formula  case  functional  remark  HOMO energy relative to the vacuum level on the atom's side [eV]  E_LUMO vs. vacuum level on the side with the atom [eV]
one iron atom on an unsupported, defect-free monolayer of 1T-HfS2  relaxed adsorbed position, 48 atoms per periodic cell of the sheet  HSE06+rVV10 on r2SCAN+rVV10 geometries  -  -5.68  -4.65
one Hf atom on free-standing monolayer 1H-MoS2 with two S vacancies, one in each face and as close as they can be  where it lands, in a periodic sheet of 79 atoms  HSE06+rVV10 on r2SCAN+rVV10 geometries  -  -5.84  -4.10
one Al atom on free-standing pristine monolayer 1H-MoS2, at 6% biaxial tension  relaxed adsorbed position, 81 atoms per periodic cell of the sheet  HSE06+rVV10 on r2SCAN+rVV10 geometries  the spin state depends on the k-mesh  -5.52  -5.06
isolated Ir atom on a suspended pristine GaS monolayer  relaxed adsorbed position, 64 atoms per periodic cell of the sheet  HSE06+rVV10 on r2SCAN+rVV10 geometries  -  -6.15  -4.24